DFT results

V$_4$CrMn in #123, neutral missing vanadium atom (Va$_{\mathrm{V}}$) (next to 1 Cr, 4 Mn and 9 V), 24-atom cell; r²SCAN; density of states within about 0.4 eV of the Fermi energy 1.048 states/eV per atom
MnFeSi$_2$ in #225, substitutional In impurity at the Si site (InSi), 1 in 16; PBEsol; density of states within about 0.4 eV of the Fermi energy 0.790 states/eV per atom; spin polarization ratio near the Fermi energy -11.98 %
Sr$_2$MoAlO$_6$ in #225, neutral interstitial O (O$_{\mathrm{i}}$), 40-atom cell; LDA; density of states within about 0.4 eV of the Fermi energy 0.304 states/eV per atom; spin polarization ratio near the Fermi energy 14.59 %; total magnetic moment per cell 0.994 μ_B; maximum spin magnetic moment on a single atom 0.279 μ_B
Ta2Nb2VN5 in P-6m2; HSE06; density of states within about 0.4 eV of the Fermi energy 0.044 states/eV per atom
Al$_4$InGaN$_2$As$_4$ in #8; r²SCAN; density of states within about 0.4 eV of the Fermi energy 0.103 states/eV per atom
Ti$_2$ZnSn in #139; r2SCAN+D3(BJ)-ATM+SOC; density of states within about 0.4 eV of the Fermi energy 0.707 states/eV per atom
Sc$_3$Co$_2$Al$_4$ in #174; r2SCAN+rVV10; density of states within about 0.4 eV of the Fermi energy 0.480 states/eV per atom; spin polarization ratio near the Fermi energy -5.51 %; maximum spin magnetic moment on a single atom 0.719 μ_B
Zr$_2$AuAg in #99, neutral Zr-on-Au antisite defect (ZrAu), 32-atom cell; HISS; density of states within about 0.4 eV of the Fermi energy 0.489 states/eV per atom
TaW$_3$S$_4$Se$_4$ in #8, substitutional Cl impurity at the Se site (ClSe) (site 4 of 4), 1 in 8; HISS; density of states within about 0.4 eV of the Fermi energy 0.131 states/eV per atom
Zr$_2$Ti$_4$MoN$_7$ in #2; LDA; density of states within about 0.4 eV of the Fermi energy 0.447 states/eV per atom
Co6Pd in R-3m; r²SCAN; density of states within about 0.4 eV of the Fermi energy 0.813 states/eV per atom; spin polarization ratio near the Fermi energy -66.60 %; maximum spin magnetic moment on a single atom 2.008 μ_B
Hf4ZrCN4 in I4mm, neutral C interstitial, 50-atom cell; optPBE-vdW; density of states within about 0.4 eV of the Fermi energy 0.262 states/eV per atom
V$_2$W$_3$CN$_4$ in #156; r2SCAN+SOC; density of states within about 0.4 eV of the Fermi energy 0.365 states/eV per atom
Ba$_5$Ga$_5$Sn in #187, substitutional Hf impurity at the Ba site (HfBa) (14-fold site), 1 in 15; LDA; density of states within about 0.4 eV of the Fermi energy 0.443 states/eV per atom
Ca10InHg5 in Cmmm, close pair; HSE06; density of states within about 0.4 eV of the Fermi energy 0.696 states/eV per atom
A15 Mo$_3$Pt, substitutional Li impurity at the Pt site (LiPt), 1 in 8; PBEsol; density of states within about 0.4 eV of the Fermi energy 0.923 states/eV per atom
TiPt2Al in P4/mmm; LDA; density of states within about 0.4 eV of the Fermi energy 0.724 states/eV per atom
PtPd$_2$Te$_6$ in #164, substitutional I impurity at the Te site (ITe) (site 2 of 3), 1 in 24; r2SCAN+SOC; density of states within about 0.4 eV of the Fermi energy 0.458 states/eV per atom
SrRuIrGa$_2$ in #119, neutral Ga-on-Ru antisite defect (GaRu), 25-atom cell; HSE06; density of states within about 0.4 eV of the Fermi energy 0.314 states/eV per atom
BaMgAuZn in #160; r2SCAN-L; density of states within about 0.4 eV of the Fermi energy 0.605 states/eV per atom
Ba$_2$PdSn$_3$ in #69, neutral missing Ba atom (VBa) (next to 4 Pd and 8 Sn), 24-atom cell; r²SCAN; density of states within about 0.4 eV of the Fermi energy 0.543 states/eV per atom
Ta2NbN3 in Amm2, neutral Nb vacancy, 30-atom cell; vdW-DF; density of states within about 0.4 eV of the Fermi energy 0.206 states/eV per atom
Mg$_4$Pd$_5$Au$_4$ in #2, substitutional In impurity at the Pd site (InPd) (next to 3 Au, 5 Mg and 4 Pd), 1 in 10; PBEsol; density of states within about 0.4 eV of the Fermi energy 0.324 states/eV per atom
Mg$_3$Y$_3$IrPt$_2$ in #157, neutral interstitial Ir (Ir$_{\mathrm{i}}$), 27-atom cell; r²SCAN; density of states within about 0.4 eV of the Fermi energy 0.566 states/eV per atom